Nb2TiMo (space group C2/m) by r2SCAN => average nearest-neighbor distance at the 8-coordinate Ti site 2.806 angstrom